compound & theory & remark & ΔEv (CuCl relative to SiGe) [eV] & ΔEc (CuCl relative to SiGe) [eV] \\
\hline
CuCl(110) (F-43m)/SiGe(110) (F-43m) heterojunction & HSE06 & this method missed its lab check & -2.42 & -1.09 \\